Computed values

Q: What does r2SCAN molecular dynamics give for a recoiling Sb atom in GaSb (F-43m) (bonded to 4 Ga, 144-atom cell at 0 K, kicked along [0.17 -1 0.01], 48° from pointing at a bonded neighbour, on a line that passes 1.8 Å from the Ga atom 4.8 Å ahead, one trajectory after a recoil of 15.7 eV)?
A: The potential energy relative to the perfect crystal at 78.28 fs is 8.45 eV, the potential energy relative to the perfect crystal at 120.02 fs is 10.87 eV, the potential energy relative to the perfect crystal at 172.52 fs is 11.35 eV, the potential energy relative to the perfect crystal at 255.02 fs is 12.76 eV, the potential energy relative to the perfect crystal at 382.52 fs is 11.33 eV and the potential energy relative to the perfect crystal at 577.52 fs is 9.83 eV.

Q: What does HSE06 on r2SCAN geometries give for the Sb primary knock-on atom (PKA) in antimony telluride (tetradymite-type (R-3m), 6-fold Te coordination of the PKA, 140 atoms, 0 K, r2SCAN+rVV10 lattice constants, PKA direction [-1 0.39 0.61 0.14] in four-index hexagonal notation, 19° from the nearest PKA→neighbour bond vector, passing 1.0 Å from the Te atom 2.8 Å along its path, one run with E<sub>PKA</sub> = 20.6 eV) (remark: not checked against measurements)?
A: The max. PE over trajectory frames (perfect lattice taken as zero) is 13.76 eV.